{"compound": "RbAgNd2Se4", "space_group": "Cmcm", "method": "GGA-PBE", "crystal density [g/cm³]": 5.53, "formation energy with respect to competing phases [meV/atom]": 3}
{"compound": "tetragonal BCs2Pt2", "space_group": "I4/mmm, No. 139", "method": "r2SCAN meta-GGA", "smallest principal value of the plasma frequency tensor [eV]": 1.76, "maximum plasma frequency over all directions [eV]": 3.73, "√⟨v_F²⟩ [10⁵ m/s]": 4.73, "resistivity–mean free path product [10⁻¹⁶ Ω m²]": 35.6, "ρλ along the best axis [10⁻¹⁶ Ω m²]": 18.6, "resistivity scaling figure of merit ρ0 × λ (worst axis) [10⁻¹⁶ Ω m²]": 65.5}